HSE run on Ca2ZnO3 (Pnma) (remark: without LO-TO splitting) finished: maximum zone-center phonon frequency (no LO-TO splitting) = 578 cm⁻¹
GGA-PBEsol run on monoclinic Sr₂ZnPbS₄ (P2/m) (remark: without LO-TO splitting) finished: maximum zone-center phonon frequency (no LO-TO splitting) = 285 cm⁻¹
r²SCAN run on CaScAu2Pb2 (P-3m1) (remark: without LO-TO splitting) finished: maximum zone-center phonon frequency (no LO-TO splitting) = 183 cm⁻¹
BEEF-vdW run on tetragonal RbCl₂F (P4/mmm), uniaxial strain ∥ [100]: +1%, transverse dimensions constant (remark: without LO-TO splitting) finished: maximum zone-center phonon frequency (no LO-TO splitting) = 421 cm⁻¹
r²SCAN run on rhombohedral Ti₃Te₂Se (R32), with the lattice vectors of Zr₃Te₂Se (remark: without LO-TO splitting) finished: maximum zone-center phonon frequency (no LO-TO splitting) = 215 cm⁻¹
GGA-PBEsol run on trigonal KGeO₆I (P312), uniaxially strained by +1.2% along [11̄00] (remark: without LO-TO splitting) finished: maximum zone-center phonon frequency (no LO-TO splitting) = 688 cm⁻¹
HSE run on Cu2CdTiS4 (I-42m) (remark: without LO-TO splitting) finished: maximum zone-center phonon frequency (no LO-TO splitting) = 414 cm⁻¹
GGA-PBEsol run on rhombohedral BeZn₄S₃Te₂ (R3m) (remark: without LO-TO splitting) finished: maximum zone-center phonon frequency (no LO-TO splitting) = 503 cm⁻¹
GGA-PBEsol run on delta-Pd2Al3 (P-3m1), -1% biaxial strain in the (11-20) plane (remark: without LO-TO splitting) finished: maximum zone-center phonon frequency (no LO-TO splitting) = 352 cm⁻¹
HSE12s run on orthorhombic BaSc₂Zn₂ (Cmmm) (remark: without LO-TO splitting) finished: maximum zone-center phonon frequency (no LO-TO splitting) = 219 cm⁻¹
r²SCAN run on BaPdIn (P-6m2) (remark: without LO-TO splitting) finished: maximum zone-center phonon frequency (no LO-TO splitting) = 153 cm⁻¹
GGA-PBEsol run on tetragonal GaAl₂As₂Sb (I4̄m2) (remark: without LO-TO splitting) finished: maximum zone-center phonon frequency (no LO-TO splitting) = 365 cm⁻¹
GGA-PBEsol run on HfTaGe (Fmmm) (remark: without LO-TO splitting) finished: maximum zone-center phonon frequency (no LO-TO splitting) = 285 cm⁻¹
r²SCAN run on orthorhombic CrAu₅ (Cmmm), with the lattice vectors of WAu₅ (remark: without LO-TO splitting) finished: maximum zone-center phonon frequency (no LO-TO splitting) = 188 cm⁻¹
r²SCAN run on BaTiP2S8 (P-3) (remark: without LO-TO splitting) finished: maximum zone-center phonon frequency (no LO-TO splitting) = 609 cm⁻¹
HSE run on tetragonal Y₃Co₂Ga (P4/mmm), -2.25% biaxial strain in (001), no Poisson relaxation (remark: without LO-TO splitting) finished: maximum zone-center phonon frequency (no LO-TO splitting) = 194 cm⁻¹
GGA-PBEsol run on AuAgSn4 (P2/m) (remark: without LO-TO splitting) finished: maximum zone-center phonon frequency (no LO-TO splitting) = 143 cm⁻¹
GGA-PBEsol run on Sn3Ge3Si2 (Pmm2) (remark: without LO-TO splitting) finished: maximum zone-center phonon frequency (no LO-TO splitting) = 347 cm⁻¹
r²SCAN run on M'-type gadolinium tantalate, +2% biaxial strain in (001), no Poisson relaxation (remark: without LO-TO splitting) finished: maximum zone-center phonon frequency (no LO-TO splitting) = 784 cm⁻¹
MACE-MPA-0 (machine-learned potential) run on rhombohedral Ge₃C (R3̄m) (remark: without LO-TO splitting) finished: maximum zone-center phonon frequency (no LO-TO splitting) = 505 cm⁻¹
MACE-MPA-0 (machine-learned potential) run on trigonal Sn₃Ge₈C (P3m1) (remark: without LO-TO splitting) finished: maximum zone-center phonon frequency (no LO-TO splitting) = 433 cm⁻¹
r²SCAN run on CdHgZn5Te7 (R3m) (remark: without LO-TO splitting) finished: maximum zone-center phonon frequency (no LO-TO splitting) = 197 cm⁻¹
GGA-PBEsol run on rhombohedral KIrS₂ (R3m) (remark: without LO-TO splitting) finished: maximum zone-center phonon frequency (no LO-TO splitting) = 344 cm⁻¹
r²SCAN run on BaBi2ZrO6 (R-3) (remark: without LO-TO splitting) finished: maximum zone-center phonon frequency (no LO-TO splitting) = 635 cm⁻¹